DFT results

TaSi₂ (tantalum disilicide) [P6₂22], free-standing (0001) slab, 0.66 nm thick,, 3-monolayer film, J ∥ [112̄0], 300 K by RPBE on rescaled r2SCAN geometries (remark: not checked against measurements) -> ballistic conductance per width 6.51 G₀/nm, ballistic conductance per cross-sectional area 0.762 ×10¹⁵ S/m², ratio to the bulk's ballistic conductance per area 2.06, ratio to the bulk's conductivity (at the same constant relaxation time) 1.74
amorphous ternary oxide containing indium and gallium in a mole ratio of 1 to 5, O atom (bonded to 3 Ga at 1.86 to 2.09 Å), quenched, defect-free, sample ID 3 by LAK on r2SCAN geometries (remark: such values missed their lab check; a learned potential made the glass) -> quadrupole coupling C_Q of ¹⁷O 3.47 MHz